Simulation summary

Formula; Space group; Case; Theory; Remark; Magnetic moment [μB/atom]
FeGeOSe; Pca21; -; vdW-DF-cx; not the ground state; 1.0
KMnSb; P4/nmm; -; r²SCAN; not the ground state; 1.5
Pd₄RhFe₄; #139; -; r²SCAN; -; 1.7
NiCo₅V₂; #139; -; r²SCAN; doubtful; 0.3
Mn₃N (112̄0); #187; 7.7 Å thick film; r²SCAN; doubtful; 0.6
Ni₂CuGeO₆; #146; -; optPBE-vdW; -; 0.3
FePtCu2; I-4m2; (100) surface, 7.4 Å film; HSE06; -; 0.9
CeTeCl; -; (001) film, about 8 Å thick, with S for the outermost Te; PBEsol+SOC; -; 0.3
GaMoO₃; #15; -; HISS; not the ground state; 0.6
FePd2Cu; P4/mmm; (110) surface, 3.8 Å film; GGA-PBEsol; -; 1.0
CaCu3Si4O12; Im-3; -; r²SCAN; -; 0.1
RbUO3; Pm-3m; -; LDA+U+SOC; -; 0.1
CoRh₄; #12; -; PBEsol+SOC; -; 0.4
Sm₃SbO₃ (001); #12; 10.5 Å thick film; GGA-PBEsol; doubtful: the k-mesh, or the interpolation on it, may be too coarse; 2.2
Pt₃Fe₂Mo; #123; -; PBEsol+SOC; -; 1.1
La2MnNiO6; P21/c; (010) surface, 10.8 Å film; r²SCAN; -; 0.5
MnTiSc₂Si₂ (001); #115; 7.0 Å thick film; r²SCAN; doubtful; 0.2
MoRu2Al; -; (110) film, about 8 Å thick, with Co for the outermost Ru; r²SCAN; -; 0.3
Ni₂PdCoFe₂; -; (100)-oriented film, ~11 Å thick, indexed on the ordered crystal's axes; r²SCAN; -; 1.6
GaCoMnNb (110); #216; 6.2 Å thick film; HISS; -; 1.2
Sn₃MoVTe₁₀; #8; -; r²SCAN; -; 0.2
Mn₂PbCl₆ (112̄0); #162; 12.9 Å thick film; r²SCAN; -; 1.1
α-PbCl2-type MnF₂ (001); -; 6.9 Å thick film; r²SCAN; not the ground state; 1.7
CsScMnBr6; P312; -; optB88-vdW; -; 0.6